{"compound": "gaseous ZnH(SMe)", "system": "name: hydrido(methanethiolato)zinc", "method": "binary-encounter-Bethe (BEB) theory on G0W0 levels//ωB97X-D3(BJ)", "remark": "not checked against measurements", "total electron-impact ionization cross section at 70 eV [Å²]": 10.8, "total electron-impact ionization cross section at 100 eV [Å²]": 10.4, "total electron-impact ionization cross section at 200 eV [Å²]": 8.35, "total electron-impact ionization cross section at 500 eV [Å²]": 5.15, "total electron-impact ionization cross section at 1000 eV [Å²]": 3.23}